| Compound | Case | Method | Remark | Closest bonding distance of adsorbate Cl to surface Ti [Å] |
|---|---|---|---|---|
| MoCl₅ on unpassivated C54-TiSi₂(001) | adsorbed as the whole molecule, 0.64 per square nanometre | optB88-vdW | the thin slab distorts; the surface is metastable, as it has a lower form; at best metastable, as a reacted form is lower in r2SCAN+rVV10 | 2.35 |